HISS predicts that the platinum interstitial (Pt<sub>i</sub>) in α-Al<sub>2</sub>O<sub>3</sub> (spin state with total moment 0 μB for defect charge 0 and 1 μB for defect charge -1, metastable form of the defect at charge 0) (remark: one charge is never the lowest (negative U); such values missed their lab check) has a vertical absorption energy for exciting an electron from the defect at charge -1 to the conduction band of 3.73 eV and a classical (Franck-Condon) emission energy for radiative hole capture at charge -1 of 5.71 eV.
LAK on r2SCAN geometries predicts that Ti_Zn-doped Zn<sub>2</sub>SnO<sub>4</sub> (P<sub>4122</sub>) at 12.5% site fraction, 3.1×10²¹ Ti/cm³ (uncharged dopants in a regular array, each next to 6 oxygen atoms, r2SCAN lattice as before doping, SOC ignored) (remark: not checked against measurements; dopant states pin the Fermi level, so the carrier count is an estimate) has a magnetic moment per impurity atom of 1.11 Bohr magnetons, an on-site magnetic moment of titanium of 0.94 Bohr magnetons and a magnetic moment on the ligands of Ti of -0.02 Bohr magnetons.
r2SCAN meta-GGA predicts that TiAl in P4/mmm (L10 structure, in compression along [110], other stresses relaxed) has an elastic strain energy per atom under a compressive strain of 0.8% of 0.5 meV/atom, an elastic strain energy per atom under a compressive strain of 2% of 3.6 meV/atom, an elastic strain energy per atom under a compressive strain of 4% of 15.2 meV/atom, an elastic strain energy per atom under a compressive strain of 6% of 36.2 meV/atom, an elastic strain energy per atom under a compressive strain of 8% of 68.0 meV/atom and an elastic strain energy per atom under a compressive strain of 10% of 111.7 meV/atom.
HSE06 hybrid DFT predicts that a C atom (bonded to 4 Si at 1.85 to 2.15 Å; 3.0 Å from the defect's centre; 3.8 Å into the 4H-SiC from the interface) at a C vacancy (charge -2; 6.9 Å into the 4H-SiC from the interface) in a stack of SiO<sub>2</sub>/4H-SiC(11-20) (remark: one small model of the interface) has a ground-state C partial charge from intrinsic atomic orbitals of -1.08 e.
r2SCAN+rVV10 gives initially unpassivated aluminum (100) surface with sulfur adsorbed to an areal density of 9.4 atoms/nm² (1.27 nm² slab cell) (remark: a rebuilt layer, which a real surface needn't reach) an avg. Bader partial charge, added S on 3 Al of -1.59 e and a mean length of the S-Al bonds formed by added S with Al coordination number 3 of 2.312 Å.
harmonic transition-state theory on r2SCAN+rVV10//rev-vdW-DF2 gives the reaction Ta((CH3)3CN)(N(CH3)2)3(NH3)* → Ta((CH3)3CN)(N(CH3)2)3* + NH3* on N-terminated ε-TaN(10-11) (remark: the same calculation in rev-vdW-DF2 missed its lab check on barriers; a pose with a barely broken bond is lower) a log10 of the forward rate coefficient in s⁻¹ at 200 °C of 10.2, a log10 of the forward rate coefficient in s⁻¹ at 300 °C of 10.8 and a log10 of the forward rate coefficient in s⁻¹ at 400 °C of 11.2.
TASK on r2SCAN geometries gives C-substituted GaSb (F-43m, 3.12% C occupancy on the Sb site, 5.5×10²⁰ cm⁻³) (ordered neutral dopants, r2SCAN+rVV10 lattice parameters of the pristine host, spin-orbit coupling neglected) (remark: the same calculation in HSE06 missed its lab check) a Burstein–Moss shift ΔE<sub>BM</sub> (undoped host, rigid bands, same hole concentration) of 0.504 eV, a conductivity effective mass of the undoped host with the same number of holes in the rigid-band model of 0.306 m_0 and an unscreened plasma frequency ħω_p (rigid-band model of the undoped host, same hole density) of 1.57 eV.
ωB97M-V//ωB97X-D3(BJ) gives the gas-phase dissociation MnCp(CO)(PH3)⁺ → MnCp(CO)⁺ + PH3 (remark: not checked against measurements; a ground state's spin is unsure) a ΔE<sub>diss</sub>(0 K) of 0.90 eV.
LAK on r2SCAN geometries gives the F-43m phase of GaSb with Se-for-Sb substitution at 6.25% of the Sb positions (doping level 1.1×10²¹ cm⁻³) (ordered neutral dopants, r2SCAN+rVV10 lattice parameters of the pristine host, spin-orbit coupling neglected) (remark: the same calculation in HSE06 missed its lab check) a calculated electron-induced band gap change in the pristine host (jellium model, equal carrier density) of -0.008 eV.
rev-vdW-DF2 predicts that gaseous Pt(C9H5F5NO)2 (C9H5F5NO has SMILES [O-]C(=Cc1ccccn1)C(F)(F)C(F)(F)F) (from the P21/c crystal, 2 f.u. per primitive cell, hypothetical, assumed isostructural with the Pd analogue) has a harmonic wavenumber of the lowest-frequency vibrational mode of 14 cm^-1.
ωB97M-V/SMD//B3LYP-D4 with no outer waters gives the aqueous [ZnI<sub>2</sub>(H<sub>2</sub>O)<sub>2</sub>] complex (singlet with a tetrahedral ligand arrangement) a Zn IAO atomic charge of 1.37 e, a ⟨q<sub>IAO</sub>⟩ of the I ligands of -0.75 e, a mean q<sub>IAO</sub> per H₂O ligand of 0.07 e and an IAO charge on the most positive H of 0.442 e.
HSE06 on r2SCAN geometries predicts that an O atom (bonded to 1 In and 2 Ga; 3.72 Å from the defect) at interstitial H (charge +1; as a hydroxyl; nearest metals Ga at 2.4 Å, Ga at 2.4 Å, In at 2.8 Å, In at 2.9 Å and Ga at 3.0 Å) in a-InGaO (In:Ga = 1:1) (remark: such values missed their lab check; a learned potential made the glass; includes a lasting rearrangement of the glass) has a ¹⁷O NMR quadrupolar coupling parameter C_Q of 5.92 MHz.
r2SCAN on HSE06 geometries gives substitutional tungsten on the silicon site (WSi) in 3C-SiC (3C polytype, charge 0, spin 1, about Td symmetry, nucleus: C with 4 Si at 1.89 Å, 3.61 Å from the atom with the most spin, mean of 12 alike) an atomic spin population (Voronoi partitioning) of 0.001 electrons.
HSE06 on r2SCAN geometries gives the F-43m phase of BAs with O-for-As substitution at 3.12% of the As positions (doping level 1.1×10²¹ cm⁻³) (host at its undoped r2SCAN lattice constants, regularly spaced neutral dopants with local mm2 symmetry, without spin-orbit effects) (remark: not checked against measurements) a calculated host E<sub>g</sub> without dopants of 1.825 eV.
DFT (PBEsol) predicts that the band of the symmetric C-H stretch of CH3 bonded to C (mixed with the antisymmetric C-H stretch of CH3 bonded to N; one mode per cell) at the reacting site before the step O-Hf(NEtMe)(OH)2* + H2O → O-Hf(OH)3* + HNEtMe (earlier: Hf(NEtMe)4 binds at O-H and loses NEtMe as HNEtMe, then H2O replaces the grafted group's NEtMe with OH, releasing HNEtMe (twice)) on OH-terminated α-cristobalite SiO<sub>2</sub>(101) with 4.9 single Si-OH groups per nm² (1.6 nm² per periodic cell) (remark: such values missed their lab check in r2SCAN+rVV10) has a harmonic frequency ω of 2954 cm^-1.
LAK with a full core hole on r2SCAN geometries gives an O atom (neighbours Ga at 1.84 Å (which has 4 O), In at 2.12 Å (5 O), In at 2.12 Å (5 O)) in InGaZnO<sub>4</sub> in a low-density amorphous state at 4.75 g/cm³ (quenched, defect-free, sample ID 5, 1 eV broadening applied, energy calibrant: measured ZnO peak) (remark: not checked against measurements; a learned potential made the glass) a cross-section at the top of the only O K-edge NEXAFS peak of 1.69 Mb.